Computed values

crystal & symmetry & system & method & remark & EA [eV] \\
\hline
In2 P4 Sr3 & Pnnm & (001) facet, slab thickness = 8.6 Å & TASK & - & 2.26 \\
Cd4 Hg1 S4 Te1 & Imm2 & (100) facet, slab thickness = 4.2 Å & r²SCAN & - & 3.96 \\
Ga2 In3 P1 Sb4 & Imm2 & (100) facet, slab thickness = 8.8 Å & TASK & - & 3.52 \\
O3 Sn1 Sr1 & Cmcm & (110) facet, slab thickness = 12.2 Å & GGA-PBEsol & - & 3.08 \\
In1 Sb1 Se2 & R$\bar{3}$m & (10$\bar{1}$0) facet, slab thickness = 7.2 Å & GGA-PBEsol & - & 4.20 \\
Au1 C2 Na1 & P4/mmm & (110) facet, slab thickness = 5.3 Å & TASK & - & 2.54 \\
Cs3 O4 Ta1 & I$\bar{4}$2m & (100) facet, slab thickness = 15.3 Å & HSE06 & - & 1.56 \\
Ag2 S3 & Fdd2 & (100) facet, slab thickness = 6.0 Å & WC & - & 4.69 \\
O12 Re1 Sc6 & R$\bar{3}$ & (10$\bar{1}$1) facet, slab thickness = 11.7 Å & HISS & - & 4.08 \\
As1 In3 P2 & Cc & (010) facet, slab thickness = 18.9 Å & r²SCAN & - & 4.18 \\
Ge1 In2 S1 & I$\bar{4}$2d & (110) facet, slab thickness = 8.5 Å & r²SCAN & - & 3.86 \\
Cd1 O3 Sr2 & Immm & (001) facet, slab thickness = 10.4 Å & sX-LDA & - & 1.47 \\
Al2 As2 Ga1 Sb1 & Imm2 & (010) facet, slab thickness = 18.5 Å & r²SCAN & - & 4.01 \\
Bi1 Ga1 O3 & Pcca & (001) facet, slab thickness = 19.8 Å & GGA-PBEsol & - & 3.00 \\
Cs1 Pd1 Rb1 Se2 & Imm2 & (100) facet, slab thickness = 7.6 Å & HSE06 & - & 1.92 \\
As1 Rh1 S1 & Pca2$_1$ & (010) facet, slab thickness = 5.8 Å & TASK & - & 4.23 \\
Ge1 Li2 Ra1 Se4 & I$\bar{4}$2m & (100) facet, slab thickness = 3.5 Å & HSE06 & - & 3.51 \\
Br6 Cu2 Sn1 & R$\bar{3}$ & sheet, 1-layer & LDA & - & 5.56 \\
ordered GaP$_{0.4}$Sb$_{0.6}$ & Imm2 & (100) facet, slab thickness = 6.2 Å & HSE06 & - & 4.60 \\
ordered W$_{0.5}$Mo$_{0.5}$S$_2$ & Pc & sheet, 2L & MS-PBEl & - & 3.91 \\
Co1 La1 O3 & Pnma & (001) facet, slab thickness = 8.1 Å & HSE06 & doubtful & 5.40 \\
Fe1 Li1 O6 Pb2 & - & (010) film, about 8 Å thick, orientation given in the ordered crystal's axes, with tin in place of the outermost lead & HSE06 & - & 5.38 \\
Al2 Ga1 P3 & C222$_1$ & (110) facet, slab thickness = 5.2 Å & HSE06 & - & 3.86 \\
Br2 Lu1 S2 Sc1 & - & Lu$_\text{Sc}^{0}$ in a sheet, simulation box of 36 atoms & HISS & - & 3.88 \\